DFT results

| formula | space group | system | method | remark | result |
|---|---|---|---|---|---|
| Mg3AgAu2 | P4/mmm | - | DFT-r2SCAN | - | main component V_zz of the EFG tensor at Au -1.99 ×10²¹ V/m²; Au quadrupolar asymmetry parameter η_Q 0.00; absolute value of the nuclear quadrupole coupling constant of gold 26.3 MHz; position of the highest-frequency peak in the gold NQR spectrum 13.1 MHz |
| CuNiSeS | R3m | - | DFT-r2SCAN | - | θ_CW -198 K |
| PdSO3 (palladium(II) sulfite) | P21/m | at 300 K | r2SCAN+rVV10 | - | percent of heat-carrying phonon scattering due to four-phonon processes 18; percentage contribution of tunneling to thermal conductivity 2 |
| Rb3K2UO6 | C2/m | - | DFT-r2SCAN | - | electron band mass 45.00 mₑ |
| NaMg4Os2H13 | P63/mmc | 189Os nuclear gamma resonance (NGR) spectrum | DFT-r2SCAN | - | Os quadrupole interaction eQV_zz 1.19 mm/s; main component V_zz of the EFG tensor at Os 1.67 ×10²¹ V/m²; Os quadrupolar asymmetry parameter η_Q 0.00 |
| amorphous Al50N50 | - | Ru at the Al position, mean over sites | DFT-HSE06 | this method missed its lab check in oxides; a learned potential made the glass; often inside a band | vertical defect level above E_v, charge state +1 to +2 -0.29 eV; vertical transition level (+1 → +2), depth below the conduction band minimum 3.82 eV |
| ordered Ba1.5Sr0.5Mg | P4/mmm | - | DFT-r2SCAN | - | Ba 5d PDOS at E_F (states/eV/Ba atom) 1.07; Sr 4d PDOS at E_F (states/eV/Sr atom) 0.49 |
| K4MnCl6 (potassium hexachloromanganate(II)) | Im-3m | - | r2SCAN+SOC | - | magnetic anisotropy ΔE 0.0018 meV per magnetic atom |
| Mg2Te3O8 | C2/c | - | DFT-r2SCAN | - | hole effective mass including the polaron correction 5.8 mₑ |
| SrRuIr2Ga4 | R-3m | 193Ir nuclear gamma resonance (NGR) spectrum | DFT-r2SCAN | - | iridium quadrupole splitting Δ -0.17 mm/s; main component V_zz of the EFG tensor at Ir -1.11 ×10²¹ V/m²; Ir quadrupolar asymmetry parameter η_Q 0.00 |
| Fe5Ga3Sn2 | Cmcm | - | r2SCAN+SOC | - | magnetic anisotropy ΔE 0.049 meV per magnetic atom; magnetic anisotropy field H_K 0.72 T |
| Pu2N2Se | P-3m1 | - | DFT-r2SCAN | - | total magnetic moment per atom 1.60 μB/atom |
| Gd2TeSe2 | Immm | - | r2SCAN+SOC | - | orbital moment μ_L of Gd for spins parallel to [0 1 −0.13] 0.019 Bohr magnetons; Gd orbital moment for magnetization along the a axis 0.018 Bohr magnetons |
| delafossite AgAlO2 | R-3m | Ti on Al's site, in equilibrium with the phases into which the crystal would decompose | r2SCAN with HSE06 band edges | further charges may be stable | E_f(q = +1, E_F = E_VBM) -0.51 eV; E_f(q = 0, E_F = E_VBM) 1.67 eV |
| Li3Bi3NpS8 | R-3m | - | DFT-r2SCAN | - | minimum Np–S interatomic distance 2.70 angstrom; minimum Li–S interatomic distance 2.75 angstrom; minimum Bi–S interatomic distance 2.83 angstrom |
| Sn5Se7 | C2/m | p-type transport | HSE06+SOC | - | Seebeck coefficient at 300 K and a carrier concentration of 1e+18 cm⁻³ -6 μV K⁻¹; Seebeck coefficient at 300 K and a carrier concentration of 1e+19 cm⁻³ -6 μV K⁻¹; Seebeck coefficient at 300 K and a carrier concentration of 1e+20 cm⁻³ 2 μV K⁻¹; Seebeck coefficient at 300 K and a carrier concentration of 1e+21 cm⁻³ 12 μV K⁻¹ |
| Zr2ON2 | P1 | C on O's site, site 1a at 0.29 0.3 0.82, in the growth that favours it most | r2SCAN with HSE06 band edges | further charges may be stable | E_f(q = +3, E_F = E_VBM) -0.60 eV |
| W3Se2S4 | P3m1 | - | r2SCAN+SOC | The undoped crystal's own electrons and holes change the coefficient by 10 μV/K or more up to 10¹⁹ per cm³ at 900 K, and the second set's often at heavier doping and lower temperature too. Those values hang on the gap, and on giving electrons and holes the same relaxation time. r2SCAN usually makes a gap too narrow. HSE06 gives these bands a gap of 1.06 eV | σ_c/τ (undoped, 600 K) 5.3e-05 ×10¹⁸ per Ω m s; σ_c/τ (undoped, 900 K) 0.0028 ×10¹⁸ per Ω m s |
| Y2AuZn3Ga4 | P-4m2 | 197Au nuclear gamma resonance (NGR) spectrum | DFT-r2SCAN | - | gold quadrupole splitting Δ -1.08 mm/s; main component V_zz of the EFG tensor at Au -10.2 ×10²¹ V/m²; Au quadrupolar asymmetry parameter η_Q 0.00 |
| La4RhAgAu2 | R-3m | - | DFT-r2SCAN | - | absolute value of the nuclear quadrupole coupling constant of gold 58.3 MHz; position of the highest-frequency peak in the gold NQR spectrum 29.2 MHz |
| AuV2O6 | C2/c | - | r2SCAN+U shifted to the HSE06 gap | - | 589 nm refractive index 1.61 |
| La12Co6Ni | Im-3 | - | r2SCAN+SOC | - | magnetic anisotropy energy density 0.047 MJ/m³; magnetic anisotropy ΔE 0.025 meV per magnetic atom |
| BaAg2GeSe2S2 | C2 | - | r2SCAN+rVV10 | - | square root of the per-axis mean-square displacement (MSD) of Ag at 0 K 0.055 angstrom; square root of the per-axis mean-square displacement (MSD) of Ba at 0 K 0.042 angstrom; square root of the per-axis mean-square displacement (MSD) of Ge at 0 K 0.042 angstrom; square root of the per-axis mean-square displacement (MSD) of Se at 0 K 0.046 angstrom; square root of the per-axis mean-square displacement (MSD) of S at 0 K 0.055 angstrom |
| FeIr4CuGa2 | P4/mmm | - | r2SCAN+SOC | - | m_L(Fe) with spins along the c direction 0.087 Bohr magnetons; m_L(Ir) with spins along the c direction 0.034 Bohr magnetons; Fe orbital moment for magnetization along the a axis 0.067 Bohr magnetons; Ir orbital moment for magnetization along the a axis 0.043 Bohr magnetons |
| La6AuAl2 | P-62m | - | DFT-r2SCAN | - | main component V_zz of the EFG tensor at Au 30.1 ×10²¹ V/m²; Au quadrupolar asymmetry parameter η_Q 0.03; absolute value of the nuclear quadrupole coupling constant of gold 399 MHz; position of the highest-frequency peak in the gold NQR spectrum 199 MHz |
| Ge2TeS | P21/m | - | r2SCAN+SOC | The undoped crystal's own electrons and holes change the coefficient by 10 μV/K or more up to 10¹⁸ per cm³ at 600 K and up to 10¹⁹ at 900 K, and the second set's often at heavier doping and lower temperature too. Those values hang on the gap, and on giving electrons and holes the same relaxation time. r2SCAN usually makes a gap too narrow. HSE06 gives these bands a gap of 0.83 eV | intrinsic Seebeck coefficient along the direction of highest electrical conductivity at 300 K 109 μV K⁻¹ |
| Bi7Nb3O18 | P1 | Ti at the Nb position, site 1a at 0.43 0.96 0.41, in the growth that favours it most | r2SCAN with HSE06 band edges | - | E_f(q = -1, E_F = E_VBM) 1.76 eV |
| VRhIr | Cmcm | - | DFT-r2SCAN | - | main component V_zz of the EFG tensor at Ir 7.64 ×10²¹ V/m²; Ir quadrupolar asymmetry parameter η_Q 0.93; absolute value of the nuclear quadrupole coupling constant of iridium 151 MHz; position of the highest-frequency peak in the iridium NQR spectrum 85.6 MHz |
| LiTlNd2Mo4O16 | C2/c | H interstitial defect | r2SCAN with HSE06 band edges | 4f levels left out | transition level ε(-/0) measured down from the CBM 0.40 eV |
| MgMnFe2C | P4/mmm | - | r2SCAN+SOC | - | orbital moment μ_L of Mn for spins parallel to [0.92 −0.92 1] 0.013 Bohr magnetons; orbital moment μ_L of Fe for spins parallel to [0.92 −0.92 1] 0.056 Bohr magnetons; orbital moment μ_L of C for spins parallel to [0.92 −0.92 1] -0.003 Bohr magnetons; Mn orbital moment for magnetization along [110] 0.018 Bohr magnetons; Fe orbital moment for magnetization along [110] 0.053 Bohr magnetons; C orbital moment for magnetization along [110] -0.003 Bohr magnetons |
| trirutile lithium hexafluorogermanate | - | Tm at the Li position, in the growth that favours it most | r2SCAN with HSE06 band edges | - | formation energy ΔE_f with the Fermi level at the center of the bandgap 1.26 eV |
| K5AuO2At2 | Pbam | 197Au nuclear gamma resonance (NGR) spectrum | r2SCAN+rVV10 | - | gold quadrupole splitting Δ -5.69 mm/s; main component V_zz of the EFG tensor at Au -53.5 ×10²¹ V/m²; Au quadrupolar asymmetry parameter η_Q 0.12 |